First-principles data

formula, space group, functional, bulk modulus B_0 [GPa]
BaAuMg2Si, I4mm, PET-OMat-S (machine-learned potential), 47
B₂Se₂ClF, Amm2, SevenNet-l3i5+D3(BJ) (machine-learned potential), 15
IrCu₂Al₃, P3̄m1, DFT-PBEsol, 167
trinickel boride, R3̄c, SevenNet-l3i5 (machine-learned potential), 192
InSn₃C₃N, Pm, DFT-PBEsol, 135
Ba2SrMgS4, Cmmm, PET-OMat-S (machine-learned potential), 38
Pb₃Mg₂S₃Se₂, R3m, DFT-PBEsol, 62
Nb₂MoAu, Fm3̄m, DFT-HSE06, 215
Co₅Ga, Cmmm, MACE-MPA-0 (machine-learned potential), 177
Ac₂SH₄, R3̄m, DFT (LDA), 74
Hf₂PtS₄Se₂, P3m1, MACE-MPA-0+D3(BJ) (machine-learned potential), 39
GaAl2BAs4, R3m, PET-OMat-S (machine-learned potential), 72
InGa3Al2Sb6, Cm, DFT-PBEsol, 50
K₂NbSbO₆, Fm3̄m, DFT-PBEsol, 179
MoV₂TaC₄, R3m, DFT-PBEsol, 330
InGa₃As₂Sb₂, R3m, PET-MAD-S 1.6 (machine-learned potential), 54